r2SCAN+rVV10 gives a (-132)-oriented surface of Ti₁₆N₁₇ (space group P-1) a surface energy of 1.80 J/m2. r2SCAN+U+rVV10 gives a (01-1)-oriented surface of Mn₁₃Ge₂I₂₄ (space group P-1) a surface energy of 0.19 J/m2. r2SCAN predicts that the (0001) surface of Ti6O (space group P-31c) has a surface energy of 2.13 J/m2. r2SCAN gives a (102)-oriented surface of Ge₃SiO₈ (space group P2₁/c) a surface energy of 1.31 J/m2. r2SCAN predicts that the (101) surface of Ba2Al8S13 (space group Pm) has a surface energy of 0.47 J/m2. r2SCAN predicts that the (211) surface of TaBe2 (space group Fd-3m) has a surface energy of 2.82 J/m2. r2SCAN gives a (11-22)-oriented surface of BaPt₄Cu (space group P-6m2) a surface energy of 1.51 J/m2. r2SCAN predicts that a (01-13)-oriented surface of Ta₄Ga₂C₃ (space group P-3m1) has a surface energy of 1.64 J/m2. r2SCAN predicts that the (10-10) surface of NbRh3 (space group P63/mmc) has a surface energy of 2.60 J/m2. r2SCAN predicts that a (100)-oriented surface of AgV₂F₇ (space group P-1) has a surface energy of 0.56 J/m2. r2SCAN predicts that a (010)-oriented surface of CaLa₇Ta₇SeO₃₂ (space group P1) has a surface energy of 1.00 J/m2. r2SCAN predicts that a (01-13)-oriented surface of NaZr₂S₃ (space group P-3m1) has a surface energy of 0.53 J/m2. r2SCAN predicts that a (001)-oriented surface of Sr₃GeI₂ (space group C2/m) has a surface energy of 0.27 J/m2. PBEsol gives a (311)-oriented surface of Ti₁₆Ru₁₅Sb (space group Fm-3m) a surface energy of 2.82 J/m2. r2SCAN predicts that a (021)-oriented surface of Rb₈WMo₈Sb₆TeO₄₈ (space group C2) has a surface energy of 0.56 J/m2. r2SCAN predicts that a (1-10)-oriented surface of Rb₃₁BaAcTi₇O₃₂ (space group P1) (remark: perhaps lowered by a distortion) has a surface energy of 0.42 J/m2.